Ti4SiC2As (P-6m2) by PBEsol -> volume per atom 12.8 Å3/atom
CdZnSSe (Pm), (010) surface, 14.1 Å film by r2SCAN -> average distance from each atom to its closest neighbor 2.400 Å, vertical distance between the film's topmost and bottommost nuclei 12.48 Å, shortest interatomic distance 2.251 Å
Ti2Ni3Si4 (P21/c) by r²SCAN+SOC -> mean density of states in a window of roughly ±0.4 eV centred on EF 0.437 states/eV per atom
NbVCu2Ge4 (P4mm), neutral H interstitial, 32-atom cell by TM -> mean density of states in a window of roughly ±0.4 eV centred on EF 0.315 states/eV per atom
BaCa3Pd (P63/mmc) by PBEsol -> volume per atom 37.9 Å3/atom
Ga₈Se₃S₅ (P1, #1), neutral selenium monovacancy (site 1 of 3), 32 atoms per supercell, pure elements as reference by HSE06+D3(BJ) (remark: doubtful: it includes the strain energy of another functional's geometry) -> defect formation energy 3.18 eV
L21 ScPt₂In by BLYP -> calculated band gap Eg 0.00 eV
(100) CoPd₂ surface (C2/m, #12), 4.8 Å thin film by PET-OMat-S (machine-learned potential) -> specific surface energy 1.81 J m⁻²
Ba₂Au₄ZnGa₃ (C222, #21), silicon replacing gallium (4-fold site), sublattice concentration 1/9 by PET-MAD-S 1.6 (machine-learned potential) -> substitutional energy 0.34 eV
Y₃AlO₆ (R3̄, #148), neutral yttrium monovacancy, 40-site supercell by HSE06 -> calculated maximum gap around the Fermi energy 3.933 eV, calculated HOMO-LUMO energy gap ΔEHL 1.244 eV, net spin magnetic moment per cell 3 μB, highest spin moment of any atom 0.619 μB
WO3 (Pbcn), Ti substituting for W, 1 in 8 by HSE06 (remark: doubtful: the moment doesn't fit the electron count, so bands are partly filled on this k-mesh) -> calculated maximum gap around the Fermi energy 1.362 eV, calculated HOMO-LUMO energy gap ΔEHL 0.000 eV, net spin magnetic moment per cell 1 μB, highest spin moment of any atom 0.409 μB; vs experiment: undoped WO3 (P21/c): band gap 2.62 eV
Zr₅C₄ (R3̄m, #166) by r2SCAN -> volume per atom 14.6 Å3/atom
1T-PdSe₂ (P3̄m1, #164), neutral antisite palladium on the selenium sublattice, 27-atom supercell, Se-rich conditions by SOGGA (remark: doubtful: it includes the strain energy of another functional's geometry) -> defect formation energy 1.87 eV
Pb₆SeTe₅ (Pmmm, #47), neutral tellurium monovacancy (site 3 of 3), 24 atoms per supercell, pure elements as reference by PET-MAD-S 1.6 (machine-learned potential) -> defect formation energy 2.24 eV
(110) Cr₄SnS₈ surface (F4̄3m, #216), 10.6 Å thin film by TM -> work function 4.96 eV
NpPt₃ (P6₃/mmc, #194), neutral platinum monovacancy (site 1 of 2), 32-atom supercell, Np-rich conditions by PBEsol -> defect formation energy 0.75 eV